Ba on Si's site in 4H-SiC [P63mc] (4H polytype, quasi-cubic (k) Si site, charge -2, no free-carrier scattering, averaged over directions) was studied in r²SCAN + T-matrix and Boltzmann transport (remark: this method missed its lab check on dopants that give free carriers; the defect's scattering is probably a little low), where its lattice contribution to the thermal conductivity at room temperature with 1 × 10¹⁷ defects per cm³ equals 425 W/(m K), its phonon heat conductivity for 1 × 10¹⁸ defects per cubic centimetre at room temperature equals 399 W/(m K), its lattice thermal conductivity at room temperature for a defect concentration of 1 × 10¹⁹ cm⁻³ equals 295 W/(m K) and its κL at room temperature with 1 × 10²⁰ defects/cm³ equals 125 W/(m K).